[DFT-r2SCAN] tetragonal Y2CoGa8 intermetallic [P4/mmm], (101) face, outermost layer Ga, subsurface Ga and Y and, on the other side, outermost layer Ga, subsurface Y: surface energy averaged over both terminations = 1.26 J/m^2, directionally averaged mean tensile surface stress f = 1.4 N/m
[r²SCAN+rVV10] AgInSeS [Cc], (11-1) surface, ending in Ag over S and, on the other side, ending in Se over In: surface energy averaged over both terminations = 0.50 J/m^2, directionally averaged mean tensile surface stress f = 0.1 N/m
[r²SCAN+rVV10] tetragonal SrSbSe2F(101) slab [P4/nmm], outermost layer Sb, subsurface Se and, on the other side, outermost layer F, subsurface SrSe: surface energy averaged over both terminations = 0.56 J/m^2, directionally averaged mean tensile surface stress f = 0.6 N/m
[DFT-r2SCAN] cubic Mn2Al3 intermetallic [P4_132], (111) face, outermost layer 3 Al, subsurface 3 Mn and, on the other side, outermost layer 3 Al, subsurface 3 Al and 3 Mn: surface energy averaged over both terminations = 1.51 J/m^2, directionally averaged mean tensile surface stress f = 0.9 N/m
[DFT-r2SCAN] cubic Cu13Ge3MoS16(100) slab [P-43n], outermost layer Cu4Ge (out of Cu7Ge), subsurface 8 S, Cu6Ge2Mo, 8 S, Cu7Ge and 8 S and, on the other side, outermost layer 3 Cu (out of Cu7Ge), subsurface 8 S: surface energy averaged over both terminations = 0.67 J/m^2, directionally averaged mean tensile surface stress f = -0.3 N/m
[DFT-r2SCAN] Zr2Pt2GaBi [I-42d], (112) surface, ending in Zr over Zr and Pt and, on the other side, ending in GaBi over Pt: surface energy averaged over both terminations = 1.51 J/m^2, directionally averaged mean tensile surface stress f = 0.9 N/m
[DFT-r2SCAN] hexagonal ZrRhSn intermetallic [P-62c], (11-22) face, outermost layer Rh, subsurface Sn and, on the other side, outermost layer Rh, subsurface ZrRh: surface energy averaged over both terminations = 1.42 J/m^2, directionally averaged mean tensile surface stress f = 1.9 N/m
[DFT-r2SCAN] full-Heusler Co2MnSn(100) slab, outermost layer 2 Co, subsurface MnSn and, on the other side, outermost layer MnSn, subsurface 2 Co: surface energy averaged over both terminations = 1.90 J/m^2, directionally averaged mean tensile surface stress f = 2.3 N/m
[DFT-r2SCAN] BaBPO5 [P3121], (21-30) surface, ending in O (out of BO2) over BaPO2 (out of Ba2BP2O2), O, half a plane of O, BaP, BO (out of BO2), O, 2 O (out of 3 O), O, BO2, BaBPO2 (out of Ba2BP2O2), O, half a plane of O and BaP and, on the other side, ending in O over half a plane of O, BaP (out of Ba2BP2O2), O (out of 3 O), O (out of BO2), O, half a plane of O, BaBP (out of Ba2BP2O2), BO2, O, 3 O, O, BO (out of BO2) and BaP: surface energy averaged over both terminations = 0.63 J/m^2, occupied surface-state energy relative to the VBM = 0.55 eV, unoccupied surface-state depth (Ec − Ess) = 0.76 eV, directionally averaged mean tensile surface stress f = 1.1 N/m
[DFT-r2SCAN] monoclinic Cu3V2O9(O2) [C2/m], (001) face, outermost layer half a plane of O, subsurface O, 3 Cu, O, O, 2 O, V and O and, on the other side, outermost layer half a plane of O, subsurface 2 O, V and O: surface energy averaged over both terminations = 0.57 J/m^2, directionally averaged mean tensile surface stress f = -0.4 N/m
[DFT-r2SCAN] tetragonal Ti2CoPd intermetallic [P4/mmm], (100) face, outermost layer 2 Ti, subsurface CoPd and, on the other side, outermost layer CoPd, subsurface 2 Ti: surface energy averaged over both terminations = 2.12 J/m^2, directionally averaged mean tensile surface stress f = 1.9 N/m
[DFT-r2SCAN] rhombohedral tantalum carbide Ta4C3(01-12) slab [R3m], outermost layer C, subsurface Ta and, on the other side, outermost layer Ta, subsurface Ta and 2 C: surface energy averaged over both terminations = 2.92 J/m^2, directionally averaged mean tensile surface stress f = 2.5 N/m
[DFT-r2SCAN] monoclinic Fe2Se3S(100) slab [Pm], outermost layer S, subsurface Fe and, on the other side, outermost layer Se, subsurface Fe: surface energy averaged over both terminations = 1.42 J/m^2, directionally averaged mean tensile surface stress f = 1.6 N/m
[DFT-r2SCAN] rhombohedral palladium lead selenide Pd3Pb2Se2(01-12) slab [R-3m], outermost layer PdPb2, subsurface Se and, on the other side, outermost layer Se, subsurface 2 Pd: surface energy averaged over both terminations = 0.79 J/m^2, directionally averaged mean tensile surface stress f = 1.1 N/m
[DFT-r2SCAN] Cr3Ge [Pm-3n], (110) surface, ending in Ge over Cr and, on the other side, ending in Cr over Cr and Cr: surface energy averaged over both terminations = 1.71 J/m^2, directionally averaged mean tensile surface stress f = -0.7 N/m
[DFT-r2SCAN] TmNiC2 [Amm2], (100) surface, ending in Tm over NiC2 and, on the other side, ending in NiC2 over Tm: surface energy averaged over both terminations = 1.97 J/m^2, directionally averaged mean tensile surface stress f = 0.6 N/m